Simulation summary

Q: What does r²SCAN on HSE06 geometries give for a substitutional fluorine impurity at the oxygen site paired with the oxygen vacancy in HfO₂ (hafnium oxide) (Pca2₁, No. 29) (charge 0, spin 1/2, on the O site with 3 Hf at a mean 2.10 Å and the O site with 4 Hf at a mean 2.18 Å, about C1 symmetry, nucleus: Hf with 6 O at 2.09 to 2.23 Å, 3.33 Å from the atom with the most spin) (remark: hardly checked against measurements for such a metal; the electron may be partly the host's own; the orbital term is left out, and may be large; the isotropic part lacks core polarization)?
A: The isotropic hyperfine coupling constant of ¹⁷⁷Hf is -21.9 MHz and the ¹⁷⁷Hf dipolar HFC A_dip (A∥ = A_iso + 2A_dip) is 4.22 MHz.

Task: estimate the PBEsol on HSE06 geometries result for a substitutional yttrium impurity at the hafnium site in ordered Hf₀.₅Zr₀.₅O₂ (Pc, No. 7) (polar orthorhombic phase, Hf and Zr in alternate (001) planes, charge 0, spin 1/2, about C1 symmetry, nucleus: Hf with 7 O at 2.09 to 2.21 Å, 2.13 Å from the atom with the most spin) (remark: a lower, rearranged state exists; the defect's images may have set the spin's place; the isotropic part lacks core polarization).
Answer: isotropic hyperfine coupling constant of ¹⁷⁷Hf -13.7 MHz and ¹⁷⁷Hf dipolar HFC A_dip (A∥ = A_iso + 2A_dip) -0.39 MHz

Q: What does DD-PBE0 on HSE06 geometries give for a substitutional boron impurity at the silicon site paired with a substitutional yttrium impurity at the hafnium site in zircon-type hafnium silicate (charge -1, spin 1/2, about Cs symmetry, nucleus: Hf with 8 O at 2.06 to 2.45 Å, 2.2 Å from the atom with the most spin) (remark: the isotropic part lacks core polarization)?
A: The isotropic hyperfine coupling constant of ¹⁷⁷Hf is -39.8 MHz and the ¹⁷⁷Hf dipolar HFC A_dip (A∥ = A_iso + 2A_dip) is 2.97 MHz.